First-principles data

| Compound | Functional | Remark | Dissociation energy at 0 K [eV] |
|---|---|---|---|
| Br atom loss from gaseous MoCl2Br3 to form MoCl2Br2 | PBE0-D3(BJ)//ωB97X-D3(BJ) | not checked against measurements | 1.26 |